AgCuZnAlSe₄ (I-4)
functional: r2SCAN+rVV10
energy width ΔE of the transparent range above the lowest plasmon resonance: 0.00 eV
spectral bandwidth of optical hyperbolicity: 0.00 eV
CIELAB chroma: 11
CIELAB lightness: 44
CIELAB a*: -2
CIELAB yellow-blue coordinate b*: -11

TiVC₂ (Fd-3m)
functional: r2SCAN with the coupling to phonons
electronic heat capacity coefficient calculated with r2SCAN, after any correction for spin-orbit interaction: 5.62 mJ/(mol K²)

GaN (R3m), (10-11)-oriented surface
functional: r²SCAN
remark: may be polar
surface energy: 2.39 J/m²

Ti₂RuRh (Fm-3m)
functional: GGA-PBEsol
elastic shear modulus: 68 GPa
tensile modulus: 184 GPa